Simulation summary

compound & system & functional & remark & result \\
\hline
a Si dangling bond (backed by two Ge and one O) near the interface of HfO2/SiO2 on Si0.75Ge0.25(001) strained to Si & 0.4 Å into the Si0.75Ge0.25 from interface 4, the lower (001) face of Si0.75Ge0.25 against SiO2, total charge 0, reaction: Si• + H2O → Si-OH + H & HISS & one path at one site in one model; the released atom ends up bonded, not free; more than one step, with one saddle converged; not checked against measurements & apparent reaction barrier measured from the isolated neutral dangling bond and gaseous H$_2$O 0.66 eV \\
N3≡Si• dangling bond near the Si$_3$N$_4$/GaN polar-face interfaces & 1.0 Å into the amorphous Si3N4 from interface 2, the N face, (000-1), of GaN against Si3N4, total charge 0, reaction: Si• + H2O → Si-OH + H & RPBE & one path at one site in one model; the released atom ends up bonded, not free; no saddle lies above both ends; not checked against measurements & apparent reaction barrier measured from the isolated neutral dangling bond and gaseous H$_2$O 1.36 eV \\
Si dangling bond (three Si back-bonds) near the interface of SiO$_2$ on Si$_{0.75}$Ge$_{0.25}$(001) coherently strained to Si & 0.8 Å into the Si0.75Ge0.25 from interface 2, total charge 0, reaction: Si• + H2O → Si-OH + H & LC-ωPBE & one path at one site in one model; the bonds that change differ from those named; the released atom ends up bonded, not free; not checked against measurements & apparent reaction barrier measured from the isolated neutral dangling bond and gaseous H$_2$O 1.27 eV; formation energy of the final state from the neutral dangling bond and gas-phase H$_2$O 0.23 eV \\
As_2O≡Ga• centre near the interface of Al$_2$O$_3$ on Ga-terminated GaAs(001) & 0.8 Å into the GaAs from interface 1, the upper cation-terminated (001) face of GaAs against Al2O3, total charge 0, reaction: Ga• + H2O → Ga-OH + H & HISS & one path at one site in one model; the released atom ends up bonded, not free; an end point may not be fully relaxed; more than one step, with one saddle converged; not checked against measurements & apparent reaction barrier measured from the isolated neutral dangling bond and gaseous H$_2$O 0.48 eV \\
Si DB backed by three Si atoms near the Si(001)/HfO$_2$ interface & 0.7 Å into the Si from interface 2, the lower (001) face of Si against HfO2, total charge 0, reaction: Si• + H2O → Si-OH + H & r2SCAN+rVV10 & one path at one site in one model; the released atom ends up bonded, not free; an end point may not be fully relaxed; more than one step, with one saddle converged; not checked against measurements & apparent reaction barrier measured from the isolated neutral dangling bond and gaseous H$_2$O -0.69 eV \\
threefold-coordinated In atom (two P neighbors, one O neighbor, one dangling bond) near the Al$_2$O$_3$/In-terminated InP(001) interface & 0.4 Å into the InP from interface 2, the lower cation-terminated (001) face of InP against Al2O3, total charge 0, reaction: In• + H2O → In-OH + H & HSE & one path at one site in one model; the released atom ends up bonded, not free; not checked against measurements & apparent reaction barrier measured from the isolated neutral dangling bond and gaseous H$_2$O 1.15 eV \\
a Si dangling bond (backed by three O) near the interface of SiO2 on Si0.5Ge0.5(001) strained to Si & 3.6 Å into the amorphous SiO2 from interface 2, total charge 0, reaction: Si• + H2O → Si-OH + H & HSE & one path at one site in one model; an end point may not be fully relaxed; more than one step, with one saddle converged; not checked against measurements & apparent reaction barrier measured from the isolated neutral dangling bond and gaseous H$_2$O 0.34 eV \\
Ge dangling bond back-bonded to two Ge and one O near the SiO$_2$/Ge(001) interface & 0.6 Å into the Ge from interface 1, total charge 0, reaction: Ge• + H2O → Ge-OH + H & LC-ωPBE & one path at one site in one model; the bonds that change differ from those named; the released atom ends up bonded, not free; an end point may not be fully relaxed; not checked against measurements & apparent reaction barrier measured from the isolated neutral dangling bond and gaseous H$_2$O 1.17 eV; formation energy of the final state from the neutral dangling bond and gas-phase H$_2$O 0.54 eV \\
Si dangling bond back-bonded to two Si and one O near the Al$_2$O$_3$/Si(001) interface & 0.6 Å into the Si from interface 1, the upper (001) face of Si against Al2O3, total charge 0, reaction: Si• + H2O → Si-OH + H & HISS & one path at one site in one model; the released atom ends up bonded, not free; an end point may not be fully relaxed; more than one step, with one saddle converged; not checked against measurements & apparent reaction barrier measured from the isolated neutral dangling bond and gaseous H$_2$O 0.39 eV \\
N3≡Ga• dangling bond near the Si$_3$N$_4$/Al$_{0.25}$Ga$_{0.75}$N polar-face interfaces & 0.6 Å into the Al0.25Ga0.75N from interface 1, the metal face, (0001), of Al0.25Ga0.75N against Si3N4, total charge 0, reaction: Ga• + H2O → Ga-OH + H & r2SCAN+rVV10 & one path at one site in one model; the bonds that change differ from those named; a higher saddle may be missing; not checked against measurements & apparent reaction barrier measured from the isolated neutral dangling bond and gaseous H$_2$O 0.33 eV \\
dangling bond on a silicon atom with two Si and one O nearest neighbors, in the vicinity of the interface of the Si(001)/SiO$_2$/HfO$_2$ stack & 0.5 Å into the Si from interface 4, the lower (001) face of Si against SiO2, total charge 0, reaction: Si• + H2O → Si-OH + H & LC-ωPBE & one path at one site in one model; the released atom ends up bonded, not free; not checked against measurements & apparent reaction barrier measured from the isolated neutral dangling bond and gaseous H$_2$O 0.44 eV; formation energy of the final state from the neutral dangling bond and gas-phase H$_2$O -1.41 eV \\